Simulation summary

crystal	symmetry	case	method	remark	result
Mg3Zn3HfO8 (magnesium zinc hafnium oxide)	C2/m, no. 12	-	SevenNet-l3i5 (machine-learned potential)	without LO-TO splitting	ω_max(Γ) 635 1/cm
Ag3AlIn2Te6 (silver aluminum indium telluride)	C2, no. 5	-	DFT-r2SCAN	-	⟨d_NN⟩ (Al site, 4-fold coordination) 2.650 Å
ordered Zn0.5Cd0.5Te	P-4m2, no. 115	-	DFT-PBEsol	-	highest zone-center phonon frequency of the computed cell 171.6 1/cm; excess enthalpy over a mechanical mixture of F-43m CdTe and F-43m ZnTe 10.72 meV/atom
MgYInSiO6	R3, no. 146	-	DFT-r2SCAN	-	average volume per atom 10.3 Å³/atom
W2Al intermetallic	I4/mmm, no. 139	using the V2Al cell parameters	MACE-MPA-0 (machine-learned potential)	-	frequency of the lowest Γ-point optical mode (negative values denote imaginary frequencies) 160.6 1/cm
ordered Ga0.4Al0.6P	C2, no. 5	-	PET-OMAD-S (machine-learned potential)	without LO-TO splitting	ω_max(Γ) 431 1/cm
LaZrAu2Ge2	P-3m1	-	SevenNet-0 (machine-learned potential)	-	Hill shear modulus 15.93 GPa; aggregate Young's modulus Y (VRH) 45.34 GPa; single-crystal elastic constant C11 140.5 GPa; single-crystal elastic constant C12 114.5 GPa; single-crystal elastic constant C13 80.16 GPa; single-crystal elastic constant C33 97.43 GPa
CsNa2As (cesium sodium arsenide)	Fm-3m, no. 225	-	DFT-PBEsol	doubtful: two programs disagree under PBEsol	Poisson's ratio from the Hill-averaged bulk and shear moduli 0.411
MnCo2Ga3 intermetallic	P4/mmm, no. 123	-	DFT-r2SCAN	-	average volume per atom 12.3 Å³/atom
Sn3GeO8	P-4m2	-1% biaxial strain in the (110) plane	DFT-r2SCAN	without LO-TO splitting	ω_max(Γ) 797 1/cm
HfTaAg intermetallic	P4/nmm, no. 129	-	HISS	-	computed band gap 0.00 eV
Sn2PbSi5 (tin lead silicide)	P-42m, no. 111	uniaxial strain ε = -1.5% along [001]	GFN1-xTB (tight binding)	-	elastic strain energy 0.915 meV/atom; σ (uniaxial, tension positive) -0.693 GPa
CdLaLuSiO6	R3	-	r²SCAN+D4	-	harmonic mean of the directional hole effective masses 2.345 m_e
SnZnSe2	R3m	on the lattice of SnZnS2	EV93	-	computed minimum vertical band gap 0.898 eV
InGa3AlP5	R3m	-	DFT-PBEsol	-	bulk modulus K 80 GPa
GaBP2	P-4m2, no. 115	-	DFT (LDA)	-	Hill shear modulus 88.50 GPa; aggregate Young's modulus Y (VRH) 213.8 GPa; single-crystal elastic constant C11 245.8 GPa; single-crystal elastic constant C12 35.53 GPa; single-crystal elastic constant C13 74.90 GPa
Rh2PdAl intermetallic	I4/mmm, no. 139	using the Rh2PdSn cell parameters	DFT (LDA)	-	density of states within about 0.2 eV of the Fermi energy 1.347 states/eV per atom; mean Fermi speed 2.102 10⁵ m/s
CdBeZn2S4	R3m	-	DFT-PBEsol	-	static dielectric constant 9.2
ScPdNi4 intermetallic	F-43m, no. 216	-	DFT-HSE06	-	average volume per atom 12.6 Å³/atom
Sc3CuGa2AlGe2	Amm2, no. 38	-	DFT-r2SCAN	-	D_calc 5.497 g/cm^3; nearest-neighbor distance averaged over all atoms 2.601 Å; unit cell dimension a 3.937 Å; cell parameter along the b axis 11.80 Å; c-axis length 6.633 Å; ⟨d_NN⟩ (Cu site, 9-fold coordination) 2.592 Å
Y4AsS3	I4/mmm, no. 139	-	DFT-HSE06	-	frequency of the lowest Γ-point optical mode (negative values denote imaginary frequencies) 97.92 1/cm
SrCaAsBr	R3m, no. 160	-	mBEEF	-	CBM effective mass 0.51 m_e
CaAg2InS4 (calcium silver indium sulfide)	I-42m, no. 121	-	PET-MAD-S 1.6 (machine-learned potential)	-	bulk modulus K 55 GPa
Zn3PI3	Pm, no. 6	-	DFT-r2SCAN	-	frequency of the lowest Γ-point optical mode (negative values denote imaginary frequencies) 38.70 1/cm; one-third of the trace of the high-frequency dielectric tensor 5.382; n_avg (long-wavelength limit, mean over directions) 2.320